{"compound": "Nd3FeO6 (neodymium iron oxide)", "space_group": "Cmc21", "method": "r2SCAN+U", "elastic constant C11 [GPa]": 221, "elastic constant C12 [GPa]": 81.9, "elastic constant C13 [GPa]": 91.0, "elastic constant C22 [GPa]": 215, "elastic constant C23 [GPa]": 91.3, "elastic constant C33 [GPa]": 263}
{"compound": "C11H12ClNO4S", "space_group": "P-1", "method": "r2SCAN+rVV10", "electric field gradient Vzz at N [×10²¹ V/m²]": -11.4, "EFG asymmetry parameter η at the N site": 0.10, "unsigned quadrupole coupling constant (QCC) of N [MHz]": 5.66, "highest-frequency N NQR line [MHz]": 4.38, "electric field gradient Vzz at S [×10²¹ V/m²]": 5.24, "EFG asymmetry parameter η at the S site": 0.41}
{"compound": "Zr3SiO8", "space_group": "I-42m", "method": "HSE", "theoretical electronic band gap [eV]": 5.66}
{"compound": "Au2SiBi", "space_group": "R-3m", "method": "r²SCAN", "6p orbital population per Bi atom (occupied states)": 3.1, "occupied Bi 6p band center relative to the Fermi level [eV]": -3.30}
{"compound": "Ca2AgO3", "space_group": "C2/m", "method": "r²SCAN", "mh* along b [m_e]": 0.18, "valence-band hole effective mass at an angle of 17° to a [m_e]": 3.4, "hole effective mass mh* at 17° from the (001) normal [m_e]": 31}
{"compound": "PdBe12 intermetallic", "space_group": "I4/mmm", "method": "r²SCAN", "intensity reflection coefficient at 450 nm [%]": 49, "intensity reflection coefficient at 550 nm [%]": 42, "intensity reflection coefficient at 633 nm [%]": 49, "intensity reflection coefficient at 650 nm [%]": 49}
{"compound": "SrInBr2Cl", "space_group": "P21/m", "method": "r2SCAN+rVV10", "electric field gradient Vzz at Sr [×10²¹ V/m²]": 0.49, "EFG asymmetry parameter η at the Sr site": 0.44, "unsigned quadrupole coupling constant (QCC) of Sr [MHz]": 3.58, "highest-frequency Sr NQR line [MHz]": 0.588, "electric field gradient Vzz at In [×10²¹ V/m²]": 3.86, "EFG asymmetry parameter η at the In site": 0.76}
{"compound": "Sc3ZnIn2 intermetallic", "space_group": "P4/mmm", "method": "r²SCAN", "mean net atomic charge of Sc from Bader analysis [e]": 1.34, "mean net atomic charge of Zn from Bader analysis [e]": -1.40, "mean net atomic charge of In from Bader analysis [e]": -1.31}
{"compound": "Ti2CoNiIr2Ga2", "space_group": "P-4m2", "method": "r²SCAN", "plasma energy [eV]": 3.45, "rms band velocity at the Fermi level [×10⁵ m/s]": 3.65, "resistivity–mean free path product (ρλ) [×10⁻¹⁶ Ω m²]": 15.4, "plasma frequency along the direction where it is lowest [eV]": 3.44, "maximum Drude plasma frequency [eV]": 3.47, "resistivity scaling figure of merit ρλ for the best axis [×10⁻¹⁶ Ω m²]": 15.3}
{"compound": "BaAl2O4", "space_group": "Pnma", "measured": "BaAl2O4 (P63): density = 3.99 g/cm³", "method": "r²SCAN", "shear modulus of elasticity [GPa]": 60.8, "modulus of elasticity [GPa]": 158, "Poisson's coefficient ν": 0.30, "mass per unit volume [g cm⁻³]": 5.15, "hydrostatic bulk modulus [GPa]": 127, "elastic anisotropy (universal index)": 2.9}
{"compound": "monteponite (cadmium oxide)", "method": "r²SCAN", "4d orbital population per Cd atom (occupied states)": 9.9, "band center ε_4d − E_VBM of occupied Cd states [eV]": -6.77, "2p orbital population per O atom (occupied states)": 5.3, "band center ε_2p − E_VBM of occupied O states [eV]": -2.15}
{"compound": "CaAl3 intermetallic", "space_group": "P63/mmc", "method": "r²SCAN", "worst-axis ρ0λ [×10⁻¹⁶ Ω m²]": 16.9}
{"compound": "Sc5Zn2Sb (scandium zinc antimonide)", "space_group": "I4/mcm", "method": "r²SCAN", "5p orbital population per Sb atom (occupied states)": 4.1, "occupied Sb 5p band center relative to the Fermi level [eV]": -3.53}
{"compound": "calcium fluoride", "space_group": "P-62m", "method": "r2SCAN shifted to the HSE06 gap", "threshold energy for direct absorption of 1 per micrometer [eV]": 9.40, "theoretical energy difference ΔE (absorption onset minus band gap) [eV]": 0.04, "threshold energy for direct absorption of 10 per micrometer [eV]": 10.83, "coefficient of direct absorption for 589 nm light [per μm]": 0.00, "ideal solar conversion efficiency of a 0.5 micron thick PV cell without phonon-assisted absorption [%]": 0.0}
{"compound": "C10H10AuCl5N2", "space_group": "Ibam", "method": "r2SCAN+rVV10", "electron effective mass along b [m_e]": 0.92, "me*[100] [m_e]": 2.6}
{"compound": "Mn15SnO24 (manganese tin oxide)", "space_group": "R-3", "method": "r2SCAN+U", "mean net atomic charge of Mn from Bader analysis [e]": 1.81, "mean net atomic charge of Sn from Bader analysis [e]": 2.57, "mean net atomic charge of O from Bader analysis [e]": -1.24}